Calculated properties

| Crystal | Symmetry | System | Method | Remark | Energy relative to the P1 order with 50% unlike pairs [meV/atom] |
|---|---|---|---|---|---|
| InGa3Al2P2As4 | P1 | P1 order with 43% unlike pairs | HSE06 hybrid DFT | doubtful: it includes the strain energy of another functional's geometry | 4.470 |
| Hg2MgZn3Se6 | P1 | P1 order with 43% unlike pairs | DFT (PBE) | - | -0.593 |